First-principles data

* pyrochlore Sc2Si2O7 (Fd-3m), -3% biaxial strain parallel to (111): r2SCAN (remark: doubtful: two programs disagree under PBEsol) total energy per atom referenced to zero strain 27.68 meV/atom
* Mo4ZnInC2 (P-6m2): LDA volume per atom 13.3 Å^3/atom
* NaHSe (I4mm): rev-vdW-DF2 (remark: without LO-TO splitting) highest optical phonon frequency at Γ 2308 cm-1
* AlB2N2P (I-4m2): vdW-DF2 electron band mass 0.46 m_e
* CoAu2CuSn2 (Immm), uniaxial strain ε = -0.75% along [100]: PBEsol (remark: not the ground state) lattice parameter a 3.847 angstrom, unit cell dimension b 4.191 angstrom, cell length c 12.79 angstrom, crystal density 12.14 g/cc, mean nearest-neighbor separation 2.649 angstrom, min. Sn–1NN distance 2.706 angstrom
* TiNb5C3 (P31m): SevenNet-0 (machine-learned potential) (remark: doubtful: the cell is unstable against strain in DFT) Voigt–Reuss–Hill shear modulus 63.72 GPa, polycrystalline Young's modulus (Hill) 172.7 GPa, Poisson's ratio from the Hill-averaged bulk and shear moduli 0.355, longitudinal wave velocity of the polycrystalline aggregate 6.296 km s⁻¹, polycrystalline transverse sound velocity 2.986 km s⁻¹, Debye temperature from elastic constants 413.4 K
* Ag2ZnSiSe2S2 (C2): optPBE-vdW ΔE_f -0.48 eV per atom
* TaPt2 (Cmcm), [001], [100] shear strain component = +4.5%: PET-MAD-S 1.6 (machine-learned potential) frequency of the lowest Γ-point optical mode (negative values denote imaginary frequencies) 58.94 cm-1
* VPd7 (I4/mmm): HISS calculated band-gap energy 0.00 eV
* SrCdCu4O6 (Pmm2), +2.4% biaxial strain parallel to (001): MACE-MPA-0 (machine-learned potential) total energy per atom referenced to zero strain 9.192 meV/atom, avg. in-plane stress (+ = tension) 4.851 GPa
* Lu4O (Pm-3m): OFR2 ΔE_f -1.09 eV per atom
* B1 AlP: PBEsol (remark: without LO-TO splitting) highest optical phonon frequency at Γ 248 cm-1 [experimental value: AlP (zincblende, F-43m): zone-centre TO phonon 54.5 meV]
* ordered Sr0.75Ca0.25S (P4/mmm): HSE06 lattice parameter a 4.221 angstrom, cell length c 11.91 angstrom, crystal density 3.375 g/cc, mean nearest-neighbor separation 2.933 angstrom
* AlB4N5 (I-4m2): r2SCAN lattice parameter a 2.644 angstrom, cell length c 19.15 angstrom, crystal density 3.479 g/cc, mean nearest-neighbor separation 1.613 angstrom, min. N–1NN distance 1.588 angstrom, longest center-to-vertex distance in the N coordination polyhedron 1.597 angstrom
* CdHg5S4Te2 (P3m1), +2% uniaxial strain along [11-20]: PBEsol frequency of the lowest Γ-point optical mode (negative values denote imaginary frequencies) 14.62 cm-1
* NiPdAg2O4 (P2/m), +2% biaxial strain parallel to (001): PET-MAD-S 1.6 (machine-learned potential) volume per atom 12.8 Å^3/atom
* TiCu3 (Fm-3m), at the lattice parameters of VCu3: LDA D(E) averaged from about 0.2 eV below to about 0.2 eV above E_F 0.702 states/eV per atom, Fermi velocity averaged over the Fermi surface 3.402 10⁵ m/s
* AuInSb (P4/nmm): PBEsol D(E) averaged from about 0.2 eV below to about 0.2 eV above E_F 0.340 states/eV per atom, Drude plasma energy ħω_p averaged over directions 6.321 eV, unscreened plasma frequency along c 6.069 eV, ρ × λ (directional average) 13.67 10⁻¹⁶ Ω m², product of resistivity and electron mean free path in the ab plane 13.30 10⁻¹⁶ Ω m², (ρλ)_c 14.45 10⁻¹⁶ Ω m²
* Ag2CdHfS2Te2 (Fmm2): HISS calculated band-gap energy 1.67 eV
* Mn2Al2Ge (P-3m1): HSE06 (remark: doubtful) Voigt–Reuss–Hill shear modulus 25.02 GPa, polycrystalline Young's modulus (Hill) 63.65 GPa, C11 100.5 GPa, C12 43.56 GPa, C13 1.74 GPa, C33 124.3 GPa
* TlScCl2F4 (C2/m): PET-MAD-S 1.6 (machine-learned potential) volume per atom 17.9 Å^3/atom
* CuGa2AsS2 (I-4m2): LDA (remark: without LO-TO splitting) highest optical phonon frequency at Γ 358 cm-1
* Nb2Ru (I4/mmm): r2SCAN (remark: without LO-TO splitting) highest optical phonon frequency at Γ 265 cm-1
* Sc3Hf2ZrIr6 (C2/m): HISS volume per atom 16.9 Å^3/atom
* ordered Mg0.875Cd0.125O (Pmmm): revTPSS (remark: doubtful: it includes the strain energy of another functional's geometry) ΔE_f -2.53 eV per atom
* Pd2In3 (P-3m1): PET-OMat-S (machine-learned potential) frequency of the lowest Γ-point optical mode (negative values denote imaginary frequencies) 75.84 cm-1
* ZrIr2Cu (P4/mmm): HSE12s Debye temperature from elastic constants 360.2 K
* InGaAl2N4 (I-4), +1.5% biaxial strain in the (001) plane: CHGNet 0.3.0 (machine-learned potential) volume per atom 12.2 Å^3/atom
* MgAl2O4 (Imma): HSE06+BSE n(589 nm) with excitonic effects 1.754 [experimental value: MgAl2O4 (spinel, Fd-3m): refractive index 1.72 (visible light)]
* WZn (P21/m): r2SCAN ρ(300 K) 15.3 μΩ·cm
* ordered In0.2Ga0.4Al0.4As (I-4m2), uniaxial strain ε = +3% along [110]: HSE06 lattice parameter a 4.117 angstrom, cell length c 28.64 angstrom, crystal density 4.674 g/cc, mean nearest-neighbor separation 2.493 angstrom, min. Ga–1NN distance 2.479 angstrom, longest center-to-vertex distance in the Ga coordination polyhedron 2.489 angstrom
* Mn3AgAs (P-4m2): PBEsol volume per atom 18.5 Å^3/atom